Crystal & Space group & Case & Functional & Binding energy (energy released on pairing) for (Zr_Hf-V_O)^{2+} from Zr_Hf^{0} + V_O^{2+} [eV] & Binding energy (energy released on pairing) for (Zr_Hf-V_O)^{+} from Zr_Hf^{0} + V_O^{+} [eV] & Binding energy (energy released on pairing) for (Zr_Hf-V_O)^{0} from Zr_Hf^{0} + V_O^{0} [eV] & Binding energy (energy released on pairing) for (Zr_Hf-V_O)^{-} from Zr_Hf^{0} + V_O^{-} [eV] & Binding energy (energy released on pairing) for (Zr_Hf-V_O)^{2-} from Zr_Hf^{-} + V_O^{-} [eV] \\
\hline
monoclinic hafnium oxide & P21/c & vacancy–zirconium defect pair (V_O–Zr_Hf) & PBE0 & 0.02 & 0.07 & 0.07 & 0.24 & 0.25 \\